DFT results

Formula; Space group; System; Functional; Remark; Result
AlMe3 adsorbed on hydroxylated α-Al2O3(0001), with 5.1 terminal OH and 5.1 bridging OH per nm²; -; molecular adsorption, coverage 0.73 nm⁻²; r²SCAN+rVV10; not checked against measurements; adsorption energy referenced to half a gas-phase Al2Me6 dimer -0.91 eV
anatase TiO2 with 1 Hf for Ti in 8 formula units; -; stress-free, space group P-42m; r²SCAN+rVV10; not checked against measurements; "O weight at the valence band maximum (VBM) 0.97; Ti character of the CBM 0.97"
gas-phase dissociative electron attachment e⁻ + GeMe3(OtBu) → GeMe3 + OtBu⁻; -; -; ωB97M-V//ωB97X-D3(BJ); not checked against measurements; Eth (thermochemical, 0 K) 2.24 eV
amorphous In-Ga-Zn oxide (In:Ga:Zn = 10:1:1); -; "In atom (bonded to 5 O; 3.18 Å from the defect) at interstitial H (charge +1; as a hydroxyl; nearest metals In at 2.6 Å, In at 2.6 Å, In at 3.0 Å, In at 3.1 Å and In at 3.2 Å)"; r²SCAN; "not checked against measurements; a learned potential made the glass; includes a lasting rearrangement of the glass; without the cell's charged background, about 0.2 eV higher per unit of positive charge; with the core hole its sign may differ"; "In 1s XPS binding energy shift (initial-state approximation) referenced to the mean of all In sites in the defect-free film -0.02 eV; initial-state indium 1s core-electron binding energy minus that of the same atom without the defect -0.04 eV"
β-trisilicon tetranitride; P6_3/m; Ta_{Si} center, total magnetization (μB): 1 for q = 0, 0 for q = -1; HSE; the spin is unsure; "(0/-) thermodynamic transition level above the valence band edge 4.31 eV; (0/-) thermodynamic transition level below the conduction band edge 1.46 eV"
IrAl; Pm-3m; F trapped at a vacancy of Al, F next to 8 Ir and 6 Al; RPBE on rescaled r²SCAN geometries; "not checked against measurements; the real crystal is probably full of vacancies, unlike this ideal one"; "Eb of interstitial F to the vacancy (no ZPE, Eb > 0 for attraction) 1.83 eV; energy released when the vacancy captures an interstitial F atom (positive if exothermic, with r²SCAN zero-point correction) 1.87 eV"
V_O–H complex near the a-Al2O3/a-SiO2 interface; -; in the amorphous Al2O3, 1.2 Å away from interface 1; HISS; "one site in one model; a metastable level in HSE06; the passivant doesn't stay bonded at the defect; its depth differs with its charge; the same calculation in HSE06 missed its lab check"; (+2/+1) charge transition level above the VBM of amorphous Al2O3 1.28 eV
unsupported (112) thin film of I41/amd anatase TiO2 with a thickness of 6 metal-atom layers; -; surface loading of 1 H2O for every 29 Å² of each face; HSE06 on r²SCAN+rVV10 geometries; "not checked against measurements; sensitive to the arrangement of H; the k-mesh can miss a band edge"; mean electron affinity χ of the two faces, referenced to the bulk conduction band minimum 4.42 eV
InGaZnO4 in the amorphous state; -; "O atom (bonded to 3 In and 1 Zn; 2.37 Å from the defect) at interstitial H (charge -1; as H on metal; nearest metals Zn at 1.8 Å, In at 1.8 Å, In at 2.6 Å, In at 3.2 Å and Ga at 3.3 Å)"; LAK on r²SCAN geometries; "such values missed their lab check; a learned potential made the glass; usually not the lowest form at this charge; includes a lasting rearrangement of the glass"; nuclear quadrupole coupling constant C_Q of ¹⁷O -3.14 MHz
Hf(NEtMe)4 adsorbed on bare TiN(100); -; molecular adsorption, coverage 0.56 nm⁻²; rev-vdW-DF2; the same calculation in r2SCAN+rVV10 missed its lab check; adsorption energy, negative when adsorption is favourable -2.28 eV
the gas-phase dissociative ionization e⁻ + Rh(CO)(PMe3) → Rh(PMe3)⁺ + CO + 2 e⁻; -; -; PBE0-D3(BJ)//ωB97X-D3(BJ); not checked against measurements; Eth (thermochemical, 0 K) 7.90 eV
bare W(110); -; "reaction [C2H3O2]* + Mo(CO)6 → [C2H3O2]Mo(CO)5* + CO at a full inhibitor layer of acetic acid (bound by AcOH → C2H3O2* + ½ H2; 7.4 per nm²), less one molecule per cell,, 1.48 nm² cell"; r²SCAN+rVV10; -; "Bader charge of the reacting O atom at the transition state -1.26 e; Bader charge of the reacting Mo atom at the transition state 1.49 e; Bader charge of the reacting C atom at the transition state 1.12 e"
Ag substituting for Si at the Σ11 (113)[1-10] symmetric tilt grain boundary in fluorite CoSi2; -; one solute atom per 0.94 nm²; GGA-PBEsol; not checked against measurements; E_seg,min (from a substitutional site in bulk CoSi2, negative if bound) -1.36 eV
single Ag adatom on the Pd(111) surface; -; -; GGA-PBEsol; the same calculation in r2SCAN+rVV10 missed its lab check on barriers; Ed (hopping, easiest direction) 0.093 eV
bare Mo(110); -; "reaction SiH2(NEt2)2 → C8H21N2Si* + H* (by C-H scission; SiH2(NEt2)2 = bis(diethylamino)silane) at a full inhibitor layer of butanethiol (bound by BuSH → C4H9S* + ½ H2; 5.9 per nm²), 1.54 nm² cell"; optB88-vdW//r²SCAN+rVV10; "not checked against measurements; from a constrained structure, not a true saddle"; "apparent activation energy relative to the separated reactants 4.53 eV; activation barrier from the adsorbed state 5.25 eV; TS energy on the inhibited surface relative to that on the uninhibited surface, each at its best site 6.96 eV"
gaseous Mo(CO)5(CNMe); -; CNMe: methyl isocyanide; ωB97M-V//PBE0-D3(BJ); -; spin multiplicity of the ground state 1
step MoI2* + H* → MoI* + HI* on Mo3Si(110) with Si termination; -; -; rev-vdW-DF2; "this method missed its lab check; probably too high; only an estimate, as no saddle converged"; reaction barrier referenced to the separately adsorbed reactants 1.77 eV
H-terminated Si(100)-(2×1) (one H per dimer atom); -; "band of the C-H stretch of CH2 bonded to C and N (the lower in wavenumber of 2 such; 2 modes per cell) at the reacting site after the step Si-H* + Hf(NEtMe)4 → Si-Hf(NEtMe)3* + HNEtMe, 1.2 nm² per periodic cell"; r²SCAN+rVV10; the product may have lower forms; "mean bond distance of the stretching bonds 1.102 angstrom; Cartesian interatomic force constant along the bond 27.1 eV/Å²"
gas-phase dissociation Hf(MeCp)(NMe2)⁺ (rearranged) → Hf(MeCp)⁺ + NMe2; -; -; ωB97M-V//ωB97X-D3(BJ); "not checked against measurements; a ground state's spin is unsure; spin-contaminated"; dissociation energy at 0 K 4.27 eV
amorphous Ga-Zn oxide (Ga:Zn = 1:5); -; "H atom (of a hydroxyl; nearest O at 0.968 and 2.65 Å; its O has Zn at 1.99 Å (which has 4 O), Zn at 2.09 Å (4 O), Zn at 2.10 Å (4 O)) at interstitial H (charge +1; as a hydroxyl; nearest metals Zn at 2.4 Å, Zn at 2.6 Å, Zn at 2.6 Å, Zn at 3.0 Å and Ga at 3.0 Å)"; LAK on r²SCAN geometries; "such values missed their lab check, which had only other elements; a learned potential made the glass"; "²H quadrupole coupling constant C_Q 0.298 MHz; EFG asymmetry parameter η 0.01"
o-ScRuSi; -; -; LAK; not checked against measurements; "ρ₀λ product along a (constant mean free path approximation) 23.8 ×10⁻¹⁶ Ω m²; ρλ along the b axis at constant λ 10.0 ×10⁻¹⁶ Ω m²; ρ₀λ product along c (constant mean free path approximation) 12.9 ×10⁻¹⁶ Ω m²; (ρ₀λ)_avg, average over transport directions, constant mean free path 13.7 ×10⁻¹⁶ Ω m²"
gas-phase reaction Cu(iPr-amd) → CuH + CH3CH(CH3)NC(CH3)NC(CH3)CH3; -; iPr-amd: N,N'-diisopropylacetamidinate; r²SCAN-D4//PBE0-D3(BJ); not checked against measurements; enthalpy of reaction at 298 K 128.4 kJ/mol
gas-phase oxidative addition of HCl to RuCl2(CO)2 to form RuHCl3(CO)2; -; -; PBE0-D3(BJ)//ωB97X-D3(BJ); the same calculation in ωB97M-V missed its lab check on transition metals' reaction enthalpies; ΔH_rxn at 298 K 66.2 kJ/mol
polar orthorhombic hafnium(IV) oxide; Pca2_1; C_{i} center, lowest-energy structure on the migration pathway; GGA-PBEsol; "a rival form or path lies close; not checked against measurements"; "relaxation volume for q = -2, EF at the VBM 9.7 Å³; relaxation volume in charge state -2 with the Fermi level at the conduction band minimum 6.1 Å³"
a-SiO2 surface at a coverage of 4.1 OH/nm²; -; band of the O-H stretch of OH bonded to Si (2 modes per cell) at the reacting site before the step O-H* + SiHCl3 → O-SiHCl2* + HCl, 1.5 nm² per periodic cell; GGA-PBEsol; one small patch, and a learned potential made the glass; mean bond distance of the stretching bonds 0.970 angstrom
single Mo impurity atom in fluorosilicate glass (FSG) (SiOF) with 7% F; -; q = +3 e, Fermi level in mid-gap, arithmetic mean over the global-minimum sites of the cells; r²SCAN+rVV10 on r²SCAN geometries; "not checked against measurements; the glass is a bond-switching model"; "insertion energy relative to bulk Mo 8.32 eV; solution energy relative to an isolated Mo atom 2.33 eV"
OsBr2⁻ formation by electron attachment to gas-phase OsBr3 with loss of a neutral bromine atom; -; -; ωB97M-V//ωB97X-D3(BJ); not checked against measurements; Eth (thermochemical, 0 K) -0.46 eV
(0001) surface of GaN, three quarters of its topmost gallium atoms capped by OH and the remainder by H2O, after exchanging 8.6 OH per square nanometer for chlorine; -; 1.05 nm² slab cell; RPBE//r²SCAN+rVV10; "a rebuilt layer, which a real surface needn't reach; the polar slab has an unscreened field; the starting surface has a lower form"; ΔV_vac relative to the unmodified surface, referenced to the bulk-like potential in the slab interior 1.11 eV
oxygen vacancy in amorphous In–Zn–O (In:Zn = 1:1); -; 162-atom supercell, sample 6, EF at the CBM, referenced to ½O2; r²SCAN; "a learned potential made the glass; not checked against measurements; the neutral vacancy may ionise in a larger cell"; formation energy at the most stable site in charge state 0 2.49 eV
removal of one oxygen atom from an isolated IrOF4 molecule to leave IrF4; -; -; r²SCAN-D4//ωB97X-D3(BJ); not checked against measurements; bond cleavage energy at 0 K 3.04 eV
gas-phase ion-pair formation e⁻ + MoCl2(PMe3) → MoCl(PMe3)⁺ + Cl⁻ + e⁻; -; -; r²SCAN-D4//ωB97X-D3(BJ); not checked against measurements; Eth (thermochemical, 0 K) 6.92 eV
Al3Sc (scandium trialuminide); Pm-3m; unsupported (110) film with a thickness of 0.72 nm, made, 5 atomic layers, Al-terminated on both sides, T = 300 K, transport along [001]; PBEsol on rescaled r²SCAN geometries; not checked against measurements; "ballistic conductance normalised to width 7.58 G₀/nm; ballistic conductance per unit cross-sectional area 0.815 ×10¹⁵ S/m²; ballistic conductance per area normalized to the bulk value 1.40; ratio of electrical conductivity to that of the bulk for a common constant relaxation time 1.02"